Relaxed structures from a DFT study of a free-standing 0.68 nm thick (11-20) film of Ru (P63/mmc); 5 atomic layers, with 5 F atoms/nm² adsorbed in an ordered layer on the top face

They can include metastable forms, forms that only their symmetry keeps from distorting, and reference structures, such as a clean host or a free molecule. Many lattices were held, and may come from another functional.

A film (1 F and 10 Ru atoms), relaxed in PBEsol:
11
Lattice="4.2646 0 0 0 4.6915 0 0 0 20.4" pbc="T T F"
Ru 3.213 0.72 7.541
Ru 1.066 3.977 7.541
Ru 1.072 1.63 8.767
Ru 3.207 3.066 8.768
Ru 3.214 0.768 10.111
Ru 1.062 3.928 10.11
Ru 1.082 1.585 11.424
Ru 3.193 3.113 11.423
Ru 3.158 0.814 12.723
Ru 1.116 3.884 12.722
F 4.258 2.344 13.85

A film (1 F and 10 Ru atoms), relaxed in PBEsol:
11
Lattice="4.2646 0 0 0 4.6915 0 0 0 20.4" pbc="T T F"
Ru 3.171 0.684 7.58
Ru 1.048 3.965 7.605
Ru 1.036 1.624 8.823
Ru 3.183 3.044 8.82
Ru 3.19 0.751 10.135
Ru 1.038 3.918 10.188
Ru 1.046 1.574 11.506
Ru 3.184 3.063 11.51
Ru 3.122 0.723 12.682
Ru 1.172 3.953 12.846
F 0.541 3.313 14.495

A film (1 F and 10 Ru atoms), relaxed in PBEsol:
11
Lattice="4.2646 0 0 0 4.6915 0 0 0 20.4" pbc="T T F"
Ru 3.288 0.766 7.512
Ru 1.167 4.046 7.487
Ru 1.155 1.688 8.727
Ru 3.302 3.107 8.73
Ru 1.15 3.982 10.041
Ru 3.303 0.815 10.096
Ru 1.157 1.669 11.418
Ru 3.295 3.159 11.413
Ru 1.219 4.01 12.588
Ru 3.169 0.781 12.756
F 3.792 1.417 14.41

A film (1 F and 10 Ru atoms), relaxed in PBEsol:
11
Lattice="4.2646 0 0 0 4.6915 0 0 0 20.4" pbc="T T F"
Ru 3.27 0.795 7.567
Ru 1.142 4.044 7.567
Ru 1.141 1.697 8.789
Ru 3.271 3.142 8.789
Ru 3.292 0.844 10.131
Ru 1.12 3.995 10.131
Ru 1.185 1.667 11.487
Ru 3.227 3.172 11.487
Ru 3.26 0.9 12.741
Ru 1.152 3.939 12.741
F 0.074 0.074 14.301

A film (1 F and 10 Ru atoms, net moment 0.1 μB), relaxed in r2SCAN:
11
Lattice="4.2646 0 0 0 4.6915 0 0 0 20.4" pbc="T T F"
Ru 3.252 0.823 7.526
Ru 1.16 4.016 7.526
Ru 1.133 1.687 8.775
Ru 3.279 3.152 8.775
Ru 3.287 0.847 10.135
Ru 1.125 3.992 10.135
Ru 1.165 1.676 11.487
Ru 3.247 3.163 11.487
Ru 3.24 0.884 12.765
Ru 1.173 3.955 12.765
F 0.074 0.074 14.355

A film (1 F and 10 Ru atoms), relaxed in PBEsol:
11
Lattice="4.2646 0 0 0 4.6915 0 0 0 20.4" pbc="T T F"
Ru 3.204 0.674 7.604
Ru 1.071 3.917 7.615
Ru 1.071 1.568 8.843
Ru 3.204 3.014 8.836
Ru 3.204 0.718 10.167
Ru 1.071 3.868 10.173
Ru 1.071 1.518 11.549
Ru 3.204 3.081 11.549
Ru 3.204 0.77 12.752
Ru 1.071 3.763 12.835
F 1.071 4.505 14.591

A film (1 F and 10 Ru atoms), relaxed in r2SCAN:
11
Lattice="4.2646 0 0 0 4.6915 0 0 0 20.4" pbc="T T F"
Ru 3.204 0.679 7.568
Ru 1.071 3.901 7.582
Ru 1.071 1.564 8.831
Ru 3.204 3.013 8.821
Ru 3.204 0.72 10.167
Ru 1.071 3.864 10.169
Ru 1.071 1.509 11.56
Ru 3.204 3.076 11.558
Ru 3.204 0.778 12.796
Ru 1.071 3.749 12.854
F 1.071 4.541 14.605

A film (1 F and 10 Ru atoms, net moment 4.5 μB), relaxed in r2SCAN:
11
Lattice="4.2646 0 0 0 4.6915 0 0 0 20.4" pbc="T T F"
Ru 3.204 0.699 7.584
Ru 1.071 3.88 7.559
Ru 1.071 1.548 8.829
Ru 3.204 3.023 8.827
Ru 3.204 0.714 10.186
Ru 1.071 3.865 10.161
Ru 1.071 1.53 11.55
Ru 3.204 3.067 11.557
Ru 3.204 0.751 12.832
Ru 1.071 3.775 12.827
F 1.071 4.541 14.6
